Computed values

formula & symmetry & functional & remark & result \\
\hline
InAlTe$_{3}$ & No. 9 & r²SCAN+rVV10 with independent particles and HSE06's gap, where absorption reaches 1 per μm & by direct transitions alone, 0.33 eV above the indirect gap & absorption onset (α = 1 μm⁻¹) 1.94 eV \\
Ho3TlN & Pm-3m & r²SCAN, for the best-conducting or the mean polarisation & - & ħω at interband Im ε = 1 (best-conducting or mean polarization) 0.97 eV; lowest plasmon energy (best-conducting or mean polarization) 0.73 eV \\